[EAM (force field)] Co2Pd2Ni5 (No. 12): shear modulus (Hill average) = 58.80 GPa, Young's modulus (Hill average) = 157.2 GPa, Poisson's ratio (Hill average) = 0.336, longitudinal speed of sound in a polycrystal = 4.978 km/s, transverse speed of sound in a polycrystal = 2.471 km/s, elastic Debye temperature = 361.1 K
[PBEsol] Tl2SeBr6 (I4/m): shear modulus (Hill average) = 4.98 GPa, Young's modulus (Hill average) = 13.72 GPa, elastic constant C11 = 32.35 GPa, elastic constant C12 = 8.63 GPa, elastic constant C13 = 15.06 GPa
[PET-MAD-S 1.6+D3(BJ) (machine-learned potential)] Na4TlI5 (No. 71): shear modulus (Hill average) = 9.35 GPa, Young's modulus (Hill average) = 24.05 GPa, Poisson's ratio (Hill average) = 0.286, longitudinal speed of sound in a polycrystal = 2.630 km/s, transverse speed of sound in a polycrystal = 1.440 km/s, elastic Debye temperature = 147.1 K
[MACE-MPA-0 (machine-learned potential)] NiAu5In4 (No. 12): shear modulus (Hill average) = 18.35 GPa, Young's modulus (Hill average) = 50.91 GPa, Poisson's ratio (Hill average) = 0.387, longitudinal speed of sound in a polycrystal = 2.916 km/s, transverse speed of sound in a polycrystal = 1.250 km/s, elastic Debye temperature = 151.8 K
[MEAM (force field)] VPd11 (No. 65): shear modulus (Hill average) = 53.38 GPa, Young's modulus (Hill average) = 147.3 GPa, Poisson's ratio (Hill average) = 0.380, longitudinal speed of sound in a polycrystal = 4.886 km/s, transverse speed of sound in a polycrystal = 2.150 km/s, elastic Debye temperature = 295.4 K
[EAM (force field)] Co3Pd3Ni (No. 160): shear modulus (Hill average) = 57.03 GPa, Young's modulus (Hill average) = 154.3 GPa, elastic constant C11 = 271.6 GPa, elastic constant C12 = 136.8 GPa, elastic constant C13 = 118.0 GPa, elastic constant C33 = 280.0 GPa
[r²SCAN+D3(BJ)] ZrH2S2 (C2/m): shear modulus (Hill average) = 13.72 GPa, Young's modulus (Hill average) = 33.24 GPa, Poisson's ratio (Hill average) = 0.212
[PET-MAD-S 1.6 (machine-learned potential)] Sr2Ag2In (P4/mbm): shear modulus (Hill average) = 13.96 GPa, Young's modulus (Hill average) = 36.86 GPa, elastic constant C11 = 41.78 GPa, elastic constant C12 = 31.08 GPa, elastic constant C13 = 27.92 GPa, elastic constant C33 = 50.08 GPa